DFT results

Zr4TlC2 (P63/mmc), (10-13) surface / r2SCAN / E_surf 2.0 J/m²